With r2SCAN+SOC, we obtain for HfZrLiZn (P4mm) a calculated band gap E<sub>g</sub> of 0.00 eV.
Calculations on TaWSe<sub>2</sub>Te<sub>2</sub> (P3m1, no. 156) (-0.5% equibiaxial strain in (0001)) with HSE06 yield a calculated band gap E<sub>g</sub> of 0.00 eV.
Calculations on Zn7S3Te4 (Imm2) (+3% shear strain between [001] and [100]) with HSE06 yield a calculated band gap E<sub>g</sub> of 1.54 eV.
Calculations on KCaSb (P4/nmm, no. 129) with PBEsol yield a calculated band gap E<sub>g</sub> of 1.53 eV.
With RS-DDH, we obtain for BaCaGe<sub>4</sub>S<sub>10</sub> (P1, no. 1) a calculated band gap E<sub>g</sub> of 1.77 eV.
Calculations on Ta2AgAl5 (P4/mmm) with r²SCAN yield a calculated band gap E<sub>g</sub> of 0.00 eV.
Calculations on YFeB<sub>2</sub>O<sub>6</sub> (R-3, no. 148) with DSH (remark: not the ground state) yield a calculated band gap E<sub>g</sub> of 6.34 eV.
Calculations on Ba<sub>2</sub>Y<sub>2</sub>Ag<sub>2</sub>S<sub>2</sub>Te<sub>3</sub>Se (Cm, no. 8) with HSE06 yield a calculated band gap E<sub>g</sub> of 1.43 eV.